DFT results

ScRu2Al (space group Imm2) / r²SCAN / average net Bader charge per Sc atom: 1.46 e / average net Bader charge per Ru atom: -1.48 e / average net Bader charge per Al atom: 1.51 e
La1 Mg1 Pd1 Zn2 (space group Imm2) / r²SCAN / average net Bader charge per La atom: 1.48 e / average net Bader charge per Mg atom: 1.47 e / average net Bader charge per Pd atom: -1.53 e / average net Bader charge per Zn atom: -0.71 e
Al2 Ge2 La3 (space group C2/m) / r²SCAN / average net Bader charge per La atom: 1.34 e / average net Bader charge per Al atom: -0.16 e / average net Bader charge per Ge atom: -1.86 e
Sc3HfAl8 (space group R3m) / r²SCAN / average net Bader charge per Sc atom: 1.37 e / average net Bader charge per Hf atom: 0.84 e / average net Bader charge per Al atom: -0.62 e
C3 Ge3 Ta2 Ti4 (space group C2/c) / r²SCAN / average net Bader charge per Ti atom: 1.52 e / average net Bader charge per Ta atom: 1.49 e / average net Bader charge per Ge atom: -1.00 e / average net Bader charge per C atom: -2.02 e
Ir1 La6 Rh1 (space group P3̄1c) / r²SCAN / average net Bader charge per La atom: 0.74 e / average net Bader charge per Rh atom: -2.10 e / average net Bader charge per Ir atom: -2.36 e
Ti3Pt2Ga2 (space group C2/m) / r²SCAN / average net Bader charge per Ti atom: 1.33 e / average net Bader charge per Pt atom: -1.64 e / average net Bader charge per Ga atom: -0.35 e
As1 Pd1 Rh1 (space group F4̄3m) / r²SCAN / average net Bader charge per Rh atom: -0.08 e / average net Bader charge per Pd atom: -0.08 e / average net Bader charge per As atom: 0.16 e
La2 Pd6 Si1 (space group R3̄m) / r²SCAN / average net Bader charge per La atom: 1.59 e / average net Bader charge per Pd atom: -0.63 e / average net Bader charge per Si atom: 0.62 e
Ag5 In2 (space group Cccm) / r²SCAN / average net Bader charge per Ag atom: -0.17 e / average net Bader charge per In atom: 0.42 e
Cr1 Sb1 Se1 (space group P2₁/c) / r²SCAN / average net Bader charge per Cr atom: 0.99 e / average net Bader charge per Sb atom: -0.15 e / average net Bader charge per Se atom: -0.84 e
Fe1 Pt1 Sc4 (space group C2/c) / r²SCAN / average net Bader charge per Sc atom: 1.31 e / average net Bader charge per Fe atom: -2.25 e / average net Bader charge per Pt atom: -3.01 e
Cu8 In2 Zn1 (space group Immm) / r²SCAN / average net Bader charge per Cu atom: -0.12 e / average net Bader charge per Zn atom: 0.22 e / average net Bader charge per In atom: 0.36 e
olivine-type magnesium thioaluminate / r²SCAN / average net Bader charge per Mg atom: 1.71 e / average net Bader charge per Al atom: 2.36 e / average net Bader charge per S atom: -1.61 e
Al1 Ga2 Ti6 (space group P6̄2m) / r²SCAN / average net Bader charge per Ti atom: 0.85 e / average net Bader charge per Ga atom: -1.68 e / average net Bader charge per Al atom: -1.73 e
Ag6 Al1 Mg1 (space group P6̄m2) / r²SCAN / average net Bader charge per Mg atom: 1.57 e / average net Bader charge per Ag atom: -0.43 e / average net Bader charge per Al atom: 1.01 e
Ba3Pd4Sn2 (space group C2/m) / r²SCAN / average net Bader charge per Ba atom: 1.25 e / average net Bader charge per Pd atom: -0.86 e / average net Bader charge per Sn atom: -0.16 e
Cu3 Fe4 O12 Zn1 (space group Im3̄) / r2SCAN+U / average net Bader charge per Cu atom: 1.29 e / average net Bader charge per Zn atom: 1.38 e / average net Bader charge per Fe atom: 1.97 e / average net Bader charge per O atom: -1.09 e
La1 Mg6 Si2 (space group P4/mmm) / r²SCAN / average net Bader charge per La atom: 1.39 e / average net Bader charge per Mg atom: 0.56 e / average net Bader charge per Si atom: -2.38 e
C₂₄H₃₂N₁₀NiO₁₀ (space group P1̄) / r2SCAN+rVV10 / average net Bader charge per Ni atom: 1.30 e / average net Bader charge per C atom: 0.56 e / average net Bader charge per O atom: -1.27 e / average net Bader charge per N atom: -1.32 e / average net Bader charge per H atom: 0.35 e
C₁₆H₁₂Cl₂N₄Zn (space group P1̄) / r2SCAN+rVV10 / average net Bader charge per Zn atom: 1.19 e / average net Bader charge per C atom: 0.26 e / average net Bader charge per N atom: -1.30 e / average net Bader charge per H atom: 0.10 e / average net Bader charge per Cl atom: -0.69 e
dipotassium tritelluride (space group Pnma) / r2SCAN+rVV10 / average net Bader charge per K atom: 0.80 e / average net Bader charge per Te atom: -0.53 e
ordered Ge₀.₀₆₂₅Si₀.₉₃₇₅ (space group P1̄) / r²SCAN / average net Bader charge per Ge atom: -0.30 e / average net Bader charge per Si atom: 0.02 e
In1 Ru2 Sc2 (space group Immm) / r²SCAN / average net Bader charge per Sc atom: 1.52 e / average net Bader charge per Ru atom: -1.44 e / average net Bader charge per In atom: -0.16 e
CsLaCdSe3 (space group Cmcm) / r2SCAN+rVV10 / average net Bader charge per Cs atom: 0.81 e / average net Bader charge per La atom: 1.85 e / average net Bader charge per Cd atom: 0.65 e / average net Bader charge per Se atom: -1.10 e
Co4 La5 (space group C2/m) / r²SCAN / average net Bader charge per La atom: 0.93 e / average net Bader charge per Co atom: -1.16 e
Ir2 O6 Y1 (space group P3̄1m) / r²SCAN / average net Bader charge per Y atom: 2.33 e / average net Bader charge per Ir atom: 1.92 e / average net Bader charge per O atom: -1.03 e
Ag1 Ba4 Br1 I2 (space group P2/m) / r2SCAN+rVV10 / average net Bader charge per Ag atom: -1.83 e / average net Bader charge per Ba atom: 1.19 e / average net Bader charge per I atom: -0.98 e / average net Bader charge per Br atom: -0.99 e
silicon(IV) oxide (space group C222) / r²SCAN / average net Bader charge per Si atom: 3.37 e / average net Bader charge per O atom: -1.68 e
Ag2 Ra1 S4 Sn1 (space group I222) / r2SCAN+rVV10 / average net Bader charge per Ag atom: 0.37 e / average net Bader charge per Ra atom: 1.57 e / average net Bader charge per Sn atom: 1.59 e / average net Bader charge per S atom: -0.97 e
Ir1 O6 Pt1 Sr2 (space group C2/m) / r²SCAN / average net Bader charge per Sr atom: 1.62 e / average net Bader charge per Pt atom: 0.95 e / average net Bader charge per Ir atom: 2.17 e / average net Bader charge per O atom: -1.06 e
C₁₀H₁₂Br₄Cl₂CuN₂O (space group P1̄) / r2SCAN+rVV10 / average net Bader charge per N atom: -1.36 e / average net Bader charge per H atom: 0.29 e / average net Bader charge per Cu atom: 0.80 e / average net Bader charge per C atom: 0.24 e / average net Bader charge per O atom: -1.20 e / average net Bader charge per Br atom: -0.58 e